Relaxed structures from a DFT study of these cases:
- a 2-atom Ru cluster on bare InP(110)
- a single Ru adatom on bare InP(110)
- a 3-atom Ru cluster on bare InP(110)

They can include metastable forms and reference structures, such as a clean host or a free molecule. Learned potentials proposed many of the starting structures, and made any amorphous part.

A slab (In30P30Ru), relaxed in r2SCAN+rVV10 with the first 24 atoms held:
61
Lattice="12.4857 0 0 0 11.7716 0 0 0 27.3" pbc="T T F"
P 2.081 1.657 2.001
P 6.243 1.657 2.001
P 10.405 1.657 2.001
P 2.081 7.543 2.001
P 6.243 7.543 2.001
P 10.405 7.543 2.001
In 0 0.414 2.651
In 4.162 0.414 2.651
In 8.324 0.414 2.651
In 0 6.3 2.651
In 4.162 6.3 2.651
In 8.324 6.3 2.651
In 2.081 2.927 4.232
In 6.243 2.927 4.232
In 10.405 2.927 4.232
In 2.081 8.813 4.232
In 6.243 8.813 4.232
In 10.405 8.813 4.232
P 0 4.406 4.312
P 4.162 4.406 4.312
P 8.324 4.406 4.312
P 0 10.292 4.312
P 4.162 10.292 4.312
P 8.324 10.292 4.312
In 0.003 0.017 6.387
In 4.158 0.016 6.388
In 8.323 0.059 6.36
P 2.081 1.524 6.407
P 6.229 1.516 6.369
P 10.417 1.516 6.369
In 4.174 5.864 6.419
In 8.323 5.866 6.402
In 12.473 5.864 6.419
P 2.081 7.357 6.387
P 6.254 7.383 6.394
P 10.392 7.383 6.394
P 4.165 10.269 8.445
P 12.48 10.27 8.444
P 8.324 4.338 8.47
P 4.206 4.381 8.527
P 12.441 4.381 8.526
In 2.079 8.805 8.511
In 6.296 8.862 8.504
In 10.348 8.864 8.504
P 8.322 10.472 8.486
In 6.269 2.803 8.602
In 10.378 2.803 8.601
In 2.081 2.94 8.578
In 8.323 6.244 10.079
In 0.011 6.341 10.115
In 4.148 6.34 10.117
In 4.202 0.354 10.154
In 12.443 0.356 10.151
Ru 8.323 11.721 10.33
P 6.533 1.27 10.671
P 10.112 1.272 10.67
P 6.288 7.559 10.745
P 10.358 7.561 10.745
P 2.079 1.611 10.786
P 2.08 7.59 10.787
In 8.323 9.574 12.043

A slab (In30P30Ru), relaxed in PBEsol with the first 24 atoms held:
61
Lattice="12.4857 0 0 0 11.7716 0 0 0 27.3" pbc="T T F"
P 2.081 1.657 2.001
P 6.243 1.657 2.001
P 10.405 1.657 2.001
P 2.081 7.543 2.001
P 6.243 7.543 2.001
P 10.405 7.543 2.001
In 0 0.414 2.651
In 4.162 0.414 2.651
In 8.324 0.414 2.651
In 0 6.3 2.651
In 4.162 6.3 2.651
In 8.324 6.3 2.651
In 2.081 2.927 4.232
In 6.243 2.927 4.232
In 10.405 2.927 4.232
In 2.081 8.813 4.232
In 6.243 8.813 4.232
In 10.405 8.813 4.232
P 0 4.406 4.312
P 4.162 4.406 4.312
P 8.324 4.406 4.312
P 0 10.292 4.312
P 4.162 10.292 4.312
P 8.324 10.292 4.312
In 8.324 0.069 6.344
In 0.003 0.024 6.378
In 4.159 0.024 6.378
P 2.081 1.526 6.401
P 6.23 1.519 6.363
P 10.418 1.519 6.363
In 4.172 5.874 6.41
In 8.324 5.875 6.392
In 12.475 5.874 6.41
P 2.081 7.364 6.38
P 6.254 7.386 6.387
P 10.394 7.386 6.387
P 4.17 10.274 8.429
P 12.478 10.273 8.429
P 8.324 4.336 8.45
P 4.207 4.387 8.51
P 12.441 4.387 8.51
In 2.081 8.813 8.5
In 6.298 8.864 8.493
In 10.35 8.864 8.493
P 8.324 10.482 8.468
In 6.263 2.81 8.589
In 10.385 2.81 8.589
In 2.081 2.951 8.563
In 8.324 6.255 10.039
In 4.205 0.386 10.102
In 12.444 0.385 10.103
In 0.012 6.367 10.073
In 4.15 6.367 10.072
Ru 8.324 11.716 10.304
P 6.558 1.258 10.641
P 10.091 1.258 10.641
P 6.296 7.569 10.734
P 10.351 7.568 10.734
P 2.082 1.624 10.768
P 2.081 7.603 10.771
In 8.324 9.528 11.915

A slab (In30P30Ru), relaxed in rev-vdW-DF2 with the first 24 atoms held:
61
Lattice="12.4857 0 0 0 11.7716 0 0 0 27.3" pbc="T T F"
P 2.081 1.657 2.001
P 6.243 1.657 2.001
P 10.405 1.657 2.001
P 2.081 7.543 2.001
P 6.243 7.543 2.001
P 10.405 7.543 2.001
In 0 0.414 2.651
In 4.162 0.414 2.651
In 8.324 0.414 2.651
In 0 6.3 2.651
In 4.162 6.3 2.651
In 8.324 6.3 2.651
In 2.081 2.927 4.232
In 6.243 2.927 4.232
In 10.405 2.927 4.232
In 2.081 8.813 4.232
In 6.243 8.813 4.232
In 10.405 8.813 4.232
P 0 4.406 4.312
P 4.162 4.406 4.312
P 8.324 4.406 4.312
P 0 10.292 4.312
P 4.162 10.292 4.312
P 8.324 10.292 4.312
In 0.001 0.01 6.418
In 4.161 0.01 6.418
In 8.324 0.044 6.395
P 2.081 1.529 6.434
P 6.232 1.525 6.4
P 10.416 1.525 6.4
In 4.175 5.863 6.448
In 8.324 5.864 6.43
In 12.473 5.863 6.448
P 2.081 7.369 6.416
P 6.255 7.397 6.425
P 10.392 7.397 6.425
P 8.324 4.34 8.518
P 4.167 10.274 8.5
P 12.48 10.274 8.5
In 2.081 2.926 8.636
P 4.206 4.386 8.574
P 12.442 4.386 8.574
In 2.081 8.787 8.579
In 6.3 8.847 8.577
In 10.348 8.847 8.577
P 8.324 10.486 8.565
In 6.265 2.789 8.666
In 10.383 2.789 8.666
In 8.323 6.23 10.178
In 0.018 6.328 10.217
In 4.144 6.328 10.217
In 4.2 0.347 10.254
In 12.448 0.347 10.254
Ru 8.324 11.721 10.426
P 6.551 1.278 10.776
P 10.097 1.278 10.776
P 2.081 1.646 10.898
P 2.081 7.617 10.903
P 6.287 7.571 10.858
P 10.36 7.571 10.858
In 8.324 9.588 12.178

A slab (In30P30Ru3), relaxed in r2SCAN+rVV10 with the first 24 atoms held:
63
Lattice="12.4857 0 0 0 11.7716 0 0 0 27.3" pbc="T T F"
P 2.081 1.657 2.001
P 6.243 1.657 2.001
P 10.405 1.657 2.001
P 2.081 7.543 2.001
P 6.243 7.543 2.001
P 10.405 7.543 2.001
In 0 0.414 2.651
In 4.162 0.414 2.651
In 8.324 0.414 2.651
In 0 6.3 2.651
In 4.162 6.3 2.651
In 8.324 6.3 2.651
In 2.081 2.927 4.232
In 6.243 2.927 4.232
In 10.405 2.927 4.232
In 2.081 8.813 4.232
In 6.243 8.813 4.232
In 10.405 8.813 4.232
P 0 4.406 4.312
P 4.162 4.406 4.312
P 8.324 4.406 4.312
P 0 10.292 4.312
P 4.162 10.292 4.312
P 8.324 10.292 4.312
P 10.391 7.155 6.197
In 8.341 0.129 6.317
In 0.008 0.045 6.382
In 4.157 0.035 6.389
P 2.075 1.539 6.41
P 6.234 1.532 6.381
P 10.431 1.587 6.424
In 4.129 5.862 6.426
P 2.065 7.372 6.398
P 6.218 7.402 6.402
In 0.054 5.758 6.464
In 8.226 5.795 6.462
In 10.628 8.388 8.29
P 0.041 10.22 8.331
In 6.441 9.02 8.414
P 4.117 4.338 8.47
P 4.257 10.323 8.477
In 1.998 2.931 8.597
In 6.267 2.915 8.564
In 2.186 8.797 8.556
P 8.778 10.737 8.564
In 10.256 2.934 8.655
P 12.389 4.433 8.675
P 8.225 4.551 8.68
Ru 10.701 10.596 9.883
In 0.047 6.626 10.096
In 7.369 6.625 10.119
Ru 8.524 9.005 10.097
In 4.307 0.455 10.166
In 4.397 6.218 10.183
In 0.38 0.094 10.471
P 10.071 1.075 10.524
Ru 8.111 11.729 10.471
P 6.447 1.581 10.731
P 2.298 7.56 10.789
P 2.2 1.685 10.854
P 10.661 8.406 10.935
P 7.907 10.062 11.927
In 10.306 11.155 12.695

A slab (In30P30Ru3), relaxed in PBEsol with the first 24 atoms held:
63
Lattice="12.4857 0 0 0 11.7716 0 0 0 27.3" pbc="T T F"
P 2.081 1.657 2.001
P 6.243 1.657 2.001
P 10.405 1.657 2.001
P 2.081 7.543 2.001
P 6.243 7.543 2.001
P 10.405 7.543 2.001
In 0 0.414 2.651
In 4.162 0.414 2.651
In 8.324 0.414 2.651
In 0 6.3 2.651
In 4.162 6.3 2.651
In 8.324 6.3 2.651
In 2.081 2.927 4.232
In 6.243 2.927 4.232
In 10.405 2.927 4.232
In 2.081 8.813 4.232
In 6.243 8.813 4.232
In 10.405 8.813 4.232
P 0 4.406 4.312
P 4.162 4.406 4.312
P 8.324 4.406 4.312
P 0 10.292 4.312
P 4.162 10.292 4.312
P 8.324 10.292 4.312
P 10.393 7.143 6.179
In 8.335 0.147 6.291
In 4.155 0.046 6.375
In 0.014 0.05 6.369
P 2.075 1.548 6.406
P 6.23 1.54 6.375
P 10.435 1.586 6.42
In 8.22 5.802 6.45
In 4.132 5.868 6.418
P 2.069 7.38 6.395
P 6.215 7.41 6.404
In 0.062 5.764 6.459
In 10.608 8.355 8.29
P 0.022 10.205 8.303
In 6.427 9.047 8.411
P 4.129 4.337 8.46
In 2.181 8.811 8.546
P 4.243 10.339 8.458
P 8.783 10.763 8.533
In 2.002 2.947 8.583
In 6.272 2.912 8.558
In 10.279 2.949 8.636
P 8.229 4.543 8.659
P 12.401 4.455 8.672
Ru 10.706 10.622 9.83
In 7.4 6.646 10.037
In 4.319 0.479 10.129
In 4.419 6.278 10.093
In 0.058 6.683 10.065
Ru 8.54 9.029 10.053
In 0.388 0.129 10.4
P 10.075 1.071 10.496
Ru 8.121 11.731 10.452
P 6.473 1.574 10.725
P 2.211 1.699 10.833
P 2.323 7.578 10.772
P 10.66 8.509 10.952
P 7.948 10.061 11.911
In 10.327 11.164 12.658

A slab (In30P30Ru3), relaxed in rev-vdW-DF2 with the first 24 atoms held:
63
Lattice="12.4857 0 0 0 11.7716 0 0 0 27.3" pbc="T T F"
P 2.081 1.657 2.001
P 6.243 1.657 2.001
P 10.405 1.657 2.001
P 2.081 7.543 2.001
P 6.243 7.543 2.001
P 10.405 7.543 2.001
In 0 0.414 2.651
In 4.162 0.414 2.651
In 8.324 0.414 2.651
In 0 6.3 2.651
In 4.162 6.3 2.651
In 8.324 6.3 2.651
In 2.081 2.927 4.232
In 6.243 2.927 4.232
In 10.405 2.927 4.232
In 2.081 8.813 4.232
In 6.243 8.813 4.232
In 10.405 8.813 4.232
P 0 4.406 4.312
P 4.162 4.406 4.312
P 8.324 4.406 4.312
P 0 10.292 4.312
P 4.162 10.292 4.312
P 8.324 10.292 4.312
P 10.392 7.163 6.231
In 8.334 0.124 6.34
In 0.004 0.027 6.417
In 4.152 0.031 6.416
P 2.069 1.545 6.438
P 6.229 1.547 6.415
P 2.065 7.39 6.434
P 6.224 7.406 6.416
P 10.431 1.591 6.457
In 0.059 5.75 6.5
In 8.229 5.78 6.494
In 4.128 5.861 6.459
In 10.586 8.345 8.391
P 0.006 10.199 8.386
P 4.125 4.36 8.536
In 6.453 9.006 8.455
P 4.263 10.333 8.526
In 6.276 2.92 8.622
In 2.185 8.79 8.631
In 2.014 2.915 8.655
In 10.275 2.923 8.719
P 12.409 4.437 8.736
P 8.245 4.561 8.744
P 8.771 10.788 8.65
Ru 10.704 10.627 9.971
In 0.04 6.649 10.197
Ru 8.514 9.036 10.192
In 4.337 0.451 10.262
In 4.41 6.211 10.329
In 7.4 6.621 10.266
In 0.425 0.068 10.591
Ru 8.112 11.767 10.588
P 10.091 1.099 10.661
P 6.468 1.633 10.851
P 2.305 7.601 10.916
P 2.228 1.714 10.96
P 10.648 8.515 11.099
P 7.877 10.086 12.037
In 10.322 11.182 12.889
